Simulation summary

hybrid DFT (HSE06) run on Si2N2O (space group Cmc21), B on Si's site next to C on N's site, in its lowest form at each charge (remark: not checked against measurements) finished: lowest eigenvalue of the elastic dipole tensor in charge state 0 (positive for lattice expansion) = -25.8 eV, intermediate principal elastic dipole component, charge 0 (sign convention: positive = expansive) = -5.9 eV, P_1 in the 0 charge state (elastic dipole principal values ordered P_1 ≥ P_2 ≥ P_3, positive for dilatation of the crystal) = 3.0 eV
LAK with a full core hole on r²SCAN geometries run on amorphous oxide of In and Ga in the atomic ratio 2:1, O atom (neighbours Ga at 1.97 Å (which has 4 O), Ga at 2.10 Å (5 O), In at 2.12 Å (6 O), In at 2.23 Å (7 O); 1.89 Å from the defect) at an O vacancy (charge +2; the missing O was bonded to 2 In and 1 Ga; nearest metals Ga at 2.0 Å, In at 2.3 Å, In at 2.5 Å, Ga at 2.7 Å and In at 3.0 Å), broadened by 1 eV, energy scale aligned to the experimental peak of ZnO (remark: such values missed their lab check; a learned potential made the glass) finished: onset energy of the oxygen K-edge NEXAFS spectrum at the 0.25 Mb level = 532.30 eV, centroid energy of the O K-edge absorption spectrum between 528 and 548 eV = 538.37 eV, X-ray absorption peak energy E_p (O K edge, 1st of 2 peaks) = 534.2 eV, photon energy of O K-edge absorption peak 2 of 2 = 540.4 eV
r²SCAN molecular dynamics run on α-cristobalite SiO₂(101) (4.9 single Si–OH per nm²) modified with HF at 0.6 nm⁻², recoil ejection of F from the surface, primary knock-on atom F, 1.62 Å deeper than the outermost atom, 1 F–Si bond to the slab, directed along the normal toward vacuum, 1.63 nm² cell, 0 K (remark: not checked against measurements) finished: critical recoil energy = 8.45 eV, ratio of threshold recoil energy to frozen-atom removal energy = 1.18
harmonic transition-state theory on RPBE//rev-vdW-DF2 run on reaction Al(C2H5)3* + ZrCpCl3* → Al(C2H5)3Cl* + ZrCpCl2* on Al-terminated D023-ZrAl3(110) finished: log₁₀(k_1/s⁻¹), forward step, per site with θ = 1 for each adsorbed reactant, T = 200 °C = 5.2, log₁₀(k_1/s⁻¹), forward step, per site with θ = 1 for each adsorbed reactant, T = 300 °C = 6.6, log₁₀(k_1/s⁻¹), forward step, per site with θ = 1 for each adsorbed reactant, T = 400 °C = 7.5, base-10 logarithm of the per-site reverse rate constant in s⁻¹ at 300 °C and unit coverages = 0.3